Relaxed structures from a DFT study of the ligand transfer F* + Si(CH3)3(NMe2) → NMe2* + SiF(CH3)3, which hands NMe2 to a top Al atom (originally bonded to 4 F and 2 O) on amorphous AlOF

They can include metastable forms and reference structures, such as a clean host or a free molecule. Learned potentials proposed many of the starting structures, and made any amorphous part.

A slab (Al36C5F36H15NO36Si), relaxed in r2SCAN+rVV10 with the first 50 atoms held:
130
Lattice="11.8 0 0 0 11.8 0 0 0 27.5" pbc="T T F"
F 10.697 7.894 6
F 9.956 0.698 6.312
F 0.081 10.541 6.388
F 7.578 2.884 6.626
F 10.168 3.12 6.922
Al 11.182 9.065 7.038
F 0.736 4.896 7.112
F 4.406 11.67 7.09
F 0.494 1.266 7.216
F 5.581 4.692 7.21
Al 8.903 1.732 7.39
Al 10.992 11.716 7.613
F 3.149 5.864 7.743
O 7.801 0.434 7.751
O 10.007 10.14 7.834
Al 11.315 3.894 7.93
F 7.989 8.231 7.868
F 2.638 10.022 7.952
Al 6.657 3.512 8.078
O 0.449 8.503 8.326
O 5.63 2.116 8.474
Al 1.987 4.706 8.517
Al 3.735 11.307 8.586
O 10.121 1.186 8.706
Al 4.669 5.369 8.722
Al 6.506 0.613 8.793
F 8.25 3.054 8.789
O 0.904 3.211 8.783
F 10.396 4.955 8.819
Al 1.187 1.349 8.881
O 0.516 11.398 8.9
O 2.969 1.115 9.017
O 3.532 3.892 8.958
O 5.281 7.063 9.12
Al 8.951 9.459 9.069
Al 6.886 7.761 9.151
Al 1.305 9.852 9.228
F 1.041 6.029 9.378
O 5.343 11.234 9.398
Al 4.187 2.355 9.492
O 6.14 4.533 9.494
Al 11.675 7.544 9.806
O 9.956 8.141 9.762
O 7.263 9.385 9.835
O 7.86 6.577 10.014
F 2.766 10.49 10.148
Al 9.255 0.782 10.188
F 3.42 5.972 10.242
F 9.342 10.8 10.253
O 7.462 0.971 10.381
F 0.796 1.449 10.614
O 0.757 8.885 10.698
Al 5.932 10.291 10.816
Al 6.996 5.259 10.899
Al 4.44 7.229 10.885
O 4.886 8.914 10.992
O 4.965 2.038 11.083
Al 9.279 7.061 11.073
O 11.003 6.384 11.157
Al 6.721 2.127 11.531
F 2.424 3.425 11.536
O 10.023 1.21 11.636
O 7.486 3.7 11.729
O 5.572 6.061 11.68
F 11.786 3.5 11.774
O 4.717 11.155 11.998
F 2.656 1.082 12.176
Al 1.134 2.15 12.169
O 3.232 7.781 12.216
Al 11.642 5.192 12.263
O 8.234 5.96 12.304
Al 3.752 9.601 12.278
Al 0.663 9.356 12.374
F 6.93 9.904 12.383
O 9.218 8.198 12.476
Al 4.542 1.042 12.614
O 2.121 10.246 12.834
Al 10.593 0.226 12.894
O 1.442 5.408 12.942
O 11.008 10.236 12.873
O 6.392 1.262 13.065
Al 2.841 4.146 13.139
O 0.447 0.834 13.21
F 10.269 4.756 13.226
F 0.737 7.84 13.189
Al 8.321 4.427 13.276
F 4.108 2.89 13.364
Al 5.44 5.997 13.423
Al 2.391 6.861 13.475
Al 9.373 9.688 13.461
O 3.777 5.54 13.701
Al 8.161 7.267 13.665
O 9.021 11.481 13.692
F 1.645 2.973 13.756
Al 1.915 11.715 13.836
F 6.531 4.734 13.943
O 6.343 7.442 13.863
F 4.674 9.368 13.864
F 8.617 2.952 14.036
Al 6.439 9.261 14.016
F 3.611 0.45 14.155
Al 7.514 0.541 14.251
O 8.15 8.926 14.516
F 8.615 5.931 14.698
F 6.487 10.907 14.687
H 10.675 7.843 14.828
F 2.54 7.58 14.973
F 1.406 11.254 15.342
H 0.144 8.97 15.386
H 11.578 3.896 15.464
C 11.058 8.408 15.685
F 7.656 1.168 15.763
H 2.052 4.592 15.919
H 10.223 4.859 16.051
H 10.295 9.095 16.063
C 11.235 4.536 16.285
N 0.329 5.673 16.451
C 1.678 5.227 16.737
H 2.36 6.067 16.836
Si 11.515 7.183 17.062
H 11.192 3.908 17.187
H 9.135 6.517 17.387
H 1.892 8.263 17.503
H 1.729 4.612 17.649
C 9.944 6.874 18.029
C 1.011 8.024 18.101
H 9.604 7.8 18.498
H 0.616 8.967 18.487
H 10.093 6.133 18.817
H 1.321 7.414 18.952

A slab (Al36C5F36H15NO36Si), relaxed in r2SCAN+rVV10 with the first 50 atoms held:
130
Lattice="11.8 0 0 0 11.8 0 0 0 27.5" pbc="T T F"
F 10.697 7.894 6
F 9.956 0.698 6.312
F 0.081 10.541 6.388
F 7.578 2.884 6.626
F 10.168 3.12 6.922
Al 11.182 9.065 7.038
F 0.736 4.896 7.112
F 4.406 11.67 7.09
F 0.494 1.266 7.216
F 5.581 4.692 7.21
Al 8.903 1.732 7.39
Al 10.992 11.716 7.613
F 3.149 5.864 7.743
O 7.801 0.434 7.751
O 10.007 10.14 7.834
Al 11.315 3.894 7.93
F 7.989 8.231 7.868
F 2.638 10.022 7.952
Al 6.657 3.512 8.078
O 0.449 8.503 8.326
O 5.63 2.116 8.474
Al 1.987 4.706 8.517
Al 3.735 11.307 8.586
O 10.121 1.186 8.706
Al 4.669 5.369 8.722
Al 6.506 0.613 8.793
F 8.25 3.054 8.789
O 0.904 3.211 8.783
F 10.396 4.955 8.819
Al 1.187 1.349 8.881
O 0.516 11.398 8.9
O 2.969 1.115 9.017
O 3.532 3.892 8.958
O 5.281 7.063 9.12
Al 8.951 9.459 9.069
Al 6.886 7.761 9.151
Al 1.305 9.852 9.228
F 1.041 6.029 9.378
O 5.343 11.234 9.398
Al 4.187 2.355 9.492
O 6.14 4.533 9.494
Al 11.675 7.544 9.806
O 9.956 8.141 9.762
O 7.263 9.385 9.835
O 7.86 6.577 10.014
F 2.766 10.49 10.148
Al 9.255 0.782 10.188
F 3.42 5.972 10.242
F 9.342 10.8 10.253
O 7.462 0.971 10.381
F 0.798 1.444 10.613
O 0.752 8.887 10.704
Al 5.932 10.291 10.816
Al 7 5.256 10.9
Al 4.443 7.227 10.887
O 4.889 8.913 10.996
O 4.964 2.036 11.08
Al 9.279 7.052 11.065
O 11.003 6.382 11.153
Al 6.717 2.128 11.531
F 2.425 3.42 11.528
O 10.036 1.206 11.629
O 7.483 3.698 11.729
O 5.579 6.066 11.682
F 11.785 3.495 11.762
O 4.721 11.152 12.001
F 2.658 1.08 12.171
Al 1.136 2.145 12.166
O 3.235 7.783 12.221
Al 11.644 5.185 12.25
O 8.251 5.949 12.298
Al 3.755 9.601 12.283
Al 0.658 9.356 12.383
F 6.944 9.901 12.389
O 9.204 8.197 12.454
Al 4.537 1.043 12.613
O 2.121 10.245 12.838
Al 10.593 0.229 12.897
O 1.447 5.412 12.919
O 10.996 10.229 12.891
O 6.382 1.264 13.065
Al 2.841 4.142 13.128
O 0.45 0.829 13.209
F 0.737 7.851 13.215
Al 8.322 4.425 13.288
F 10.299 4.753 13.25
F 4.104 2.881 13.36
Al 5.445 5.993 13.426
Al 9.326 9.707 13.395
Al 2.395 6.854 13.47
F 1.64 2.978 13.747
O 3.781 5.53 13.69
Al 8.183 7.254 13.67
O 9.001 11.492 13.663
Al 1.912 11.71 13.847
F 6.521 4.715 13.936
O 6.361 7.433 13.873
F 4.685 9.358 13.865
F 8.623 2.927 14.006
Al 6.451 9.251 14.025
F 3.606 0.446 14.155
Al 7.507 0.552 14.248
O 8.175 8.924 14.51
F 8.596 5.879 14.678
F 6.498 10.901 14.69
H 10.724 7.31 14.881
F 2.518 7.495 15.003
F 1.395 11.255 15.348
H 0.236 4.625 15.435
F 7.66 1.179 15.759
H 0.051 8.355 15.769
C 10.965 7.723 15.867
H 1.585 5.558 16.123
H 10.128 8.339 16.206
C 0.638 5.063 16.352
H 8.591 4.095 16.536
H 10.278 3.622 16.754
H 0.844 4.244 17.046
Si 11.272 6.32 17.098
C 9.449 4.154 17.219
H 7.856 6.319 17.329
N 9.806 5.524 17.517
C 8.692 6.278 18.046
H 9.169 3.609 18.131
H 8.985 7.305 18.275
H 1.178 7.639 18.299
C 0.264 7.116 18.59
H 8.309 5.83 18.973
H 11.405 7.849 19.062
H 0.521 6.369 19.344

A slab (Al36C5F36H15NO36Si), relaxed in r2SCAN+rVV10 with the first 50 atoms held:
130
Lattice="11.8 0 0 0 11.8 0 0 0 27.5" pbc="T T F"
F 10.697 7.894 6
F 9.956 0.698 6.312
F 0.081 10.541 6.388
F 7.578 2.884 6.626
F 10.168 3.12 6.922
Al 11.182 9.065 7.038
F 0.736 4.896 7.112
F 4.406 11.67 7.09
F 0.494 1.266 7.216
F 5.581 4.692 7.21
Al 8.903 1.732 7.39
Al 10.992 11.716 7.613
F 3.149 5.864 7.743
O 7.801 0.434 7.751
O 10.007 10.14 7.834
Al 11.315 3.894 7.93
F 7.989 8.231 7.868
F 2.638 10.022 7.952
Al 6.657 3.512 8.078
O 0.449 8.503 8.326
O 5.63 2.116 8.474
Al 1.987 4.706 8.517
Al 3.735 11.307 8.586
O 10.121 1.186 8.706
Al 4.669 5.369 8.722
Al 6.506 0.613 8.793
F 8.25 3.054 8.789
O 0.904 3.211 8.783
F 10.396 4.955 8.819
Al 1.187 1.349 8.881
O 0.516 11.398 8.9
O 2.969 1.115 9.017
O 3.532 3.892 8.958
O 5.281 7.063 9.12
Al 8.951 9.459 9.069
Al 6.886 7.761 9.151
Al 1.305 9.852 9.228
F 1.041 6.029 9.378
O 5.343 11.234 9.398
Al 4.187 2.355 9.492
O 6.14 4.533 9.494
Al 11.675 7.544 9.806
O 9.956 8.141 9.762
O 7.263 9.385 9.835
O 7.86 6.577 10.014
F 2.766 10.49 10.148
Al 9.255 0.782 10.188
F 3.42 5.972 10.242
F 9.342 10.8 10.253
O 7.462 0.971 10.381
F 0.796 1.443 10.614
O 0.774 8.871 10.696
Al 5.931 10.287 10.814
Al 6.999 5.26 10.9
Al 4.439 7.228 10.885
O 4.873 8.915 10.985
O 4.967 2.037 11.085
Al 9.279 7.068 11.087
O 11.002 6.383 11.151
Al 6.726 2.129 11.531
F 2.417 3.416 11.527
O 10.011 1.222 11.638
O 7.487 3.702 11.731
O 5.569 6.059 11.677
F 11.778 3.499 11.754
O 4.716 11.156 11.995
F 2.645 1.078 12.195
Al 1.119 2.152 12.168
Al 11.637 5.187 12.246
O 3.229 7.783 12.229
O 8.229 5.961 12.303
Al 3.752 9.606 12.276
Al 0.67 9.362 12.364
F 6.915 9.887 12.372
O 9.264 8.174 12.525
Al 4.556 1.04 12.617
O 2.125 10.252 12.835
O 11.018 10.251 12.82
Al 10.589 0.222 12.879
O 1.434 5.411 12.929
O 6.403 1.259 13.064
Al 2.839 4.14 13.121
O 0.439 0.841 13.208
F 10.287 4.755 13.237
F 0.725 7.866 13.228
Al 8.318 4.431 13.285
F 4.104 2.886 13.357
Al 5.435 5.987 13.419
Al 2.388 6.851 13.473
Al 9.436 9.664 13.538
O 3.772 5.528 13.69
Al 8.157 7.259 13.683
O 9.041 11.467 13.712
F 1.635 2.986 13.752
Al 1.929 11.739 13.814
F 6.517 4.72 13.94
O 6.333 7.429 13.87
F 4.666 9.362 13.864
F 8.615 2.951 14.036
Al 6.434 9.254 14.005
F 3.635 0.451 14.153
Al 7.526 0.528 14.247
O 8.125 8.921 14.511
F 8.612 5.888 14.682
F 6.482 10.905 14.675
H 10.666 8.342 14.753
F 2.472 7.456 15.025
F 1.442 11.3 15.338
H 0.064 9.415 15.512
C 10.865 8.992 15.618
H 10.141 9.806 15.743
F 7.672 1.143 15.766
H 11.072 5.721 15.854
H 0.805 6.463 16.359
C 11.583 6.236 16.672
Si 10.725 7.827 17.115
H 7.533 6.081 17.285
H 7.191 8.502 17.283
H 9.163 5.43 17.419
N 9.051 7.527 17.392
H 11.637 5.546 17.517
H 8.576 9.58 17.458
C 8.511 6.233 17.758
C 8.171 8.614 17.767
H 0.816 8.929 18.267
C 11.58 8.696 18.526
H 8.37 6.132 18.844
H 11.085 9.638 18.776
H 7.996 8.655 18.852
H 11.587 8.076 19.425

A slab (Al36C2F35H6NO36), relaxed in r2SCAN+rVV10 with the first 50 atoms held:
116
Lattice="11.8 0 0 0 11.8 0 0 0 27.5" pbc="T T F"
F 10.697 7.894 6
F 9.956 0.698 6.312
F 0.081 10.541 6.388
F 7.578 2.884 6.626
F 10.168 3.12 6.922
Al 11.182 9.065 7.038
F 0.736 4.896 7.112
F 4.406 11.67 7.09
F 0.494 1.266 7.216
F 5.581 4.692 7.21
Al 8.903 1.732 7.39
Al 10.992 11.716 7.613
F 3.149 5.864 7.743
O 7.801 0.434 7.751
O 10.007 10.14 7.834
Al 11.315 3.894 7.93
F 7.989 8.231 7.868
F 2.638 10.022 7.952
Al 6.657 3.512 8.078
O 0.449 8.503 8.326
O 5.63 2.116 8.474
Al 1.987 4.706 8.517
Al 3.735 11.307 8.586
O 10.121 1.186 8.706
Al 4.669 5.369 8.722
Al 6.506 0.613 8.793
F 8.25 3.054 8.789
O 0.904 3.211 8.783
F 10.396 4.955 8.819
Al 1.187 1.349 8.881
O 0.516 11.398 8.9
O 2.969 1.115 9.017
O 3.532 3.892 8.958
O 5.281 7.063 9.12
Al 8.951 9.459 9.069
Al 6.886 7.761 9.151
Al 1.305 9.852 9.228
F 1.041 6.029 9.378
O 5.343 11.234 9.398
Al 4.187 2.355 9.492
O 6.14 4.533 9.494
Al 11.675 7.544 9.806
O 9.956 8.141 9.762
O 7.263 9.385 9.835
O 7.86 6.577 10.014
F 2.766 10.49 10.148
Al 9.255 0.782 10.188
F 3.42 5.972 10.242
F 9.342 10.8 10.253
O 7.462 0.971 10.381
F 0.824 1.401 10.611
O 0.752 8.886 10.707
Al 5.932 10.292 10.816
Al 7.009 5.254 10.909
Al 4.441 7.232 10.881
O 4.886 8.915 11.002
O 4.964 2.037 11.079
O 10.999 6.384 11.149
Al 9.27 7.055 11.072
Al 6.719 2.141 11.528
F 2.471 3.406 11.509
O 10.057 1.218 11.614
F 0.063 3.476 11.634
O 7.49 3.703 11.733
O 5.586 6.085 11.673
O 4.725 11.151 12.004
Al 1.159 2.129 12.147
F 2.671 1.071 12.177
Al 11.645 5.132 12.168
O 3.224 7.787 12.231
O 8.26 5.955 12.314
Al 3.754 9.604 12.289
O 9.194 8.209 12.448
Al 0.645 9.365 12.383
F 6.963 9.906 12.386
Al 4.549 1.042 12.616
O 2.115 10.246 12.844
Al 10.599 0.245 12.891
O 1.421 5.399 12.897
O 10.977 10.241 12.881
F 10.262 4.53 13.041
O 6.374 1.28 13.063
Al 2.852 4.14 13.1
O 0.458 0.834 13.207
F 0.707 7.872 13.243
Al 8.359 4.418 13.329
Al 9.278 9.746 13.34
F 4.1 2.879 13.371
Al 5.439 6.017 13.409
Al 2.369 6.841 13.461
O 8.998 11.534 13.648
F 1.631 2.991 13.721
O 3.774 5.535 13.66
Al 8.187 7.248 13.694
Al 1.92 11.714 13.85
F 6.498 4.728 13.911
O 6.359 7.447 13.892
F 4.69 9.367 13.871
F 8.536 2.837 13.993
Al 6.462 9.273 14.035
F 3.615 0.443 14.16
Al 7.524 0.623 14.251
H 10.746 6.486 14.372
O 8.19 8.954 14.511
F 6.511 10.933 14.667
N 8.76 5.831 14.854
F 2.433 7.383 15.032
C 10.179 6.08 15.214
F 1.403 11.284 15.358
H 10.675 5.167 15.557
F 7.631 1.168 15.801
H 6.984 5.472 15.98
H 10.24 6.822 16.016
C 8.046 5.637 16.137
H 8.445 4.762 16.658
H 8.171 6.509 16.786
